Computed values

| formula | case | method | remark | shortest bond from adsorbate Al to surface W [Å] |
|---|---|---|---|---|
| AlMe3 adsorbed on bare W(110) | coverage 0.88 per nm², intact | rev-vdW-DF2 | at best metastable, as a reacted form is lower in r2SCAN+rVV10 | 2.70 |
| AlCl₃ on the clean W-terminated WC(0001) surface | 1.14 intact molecules per nm² | vdW-DF2 | at best metastable, as a reacted form is lower in r2SCAN+rVV10 | 2.86 |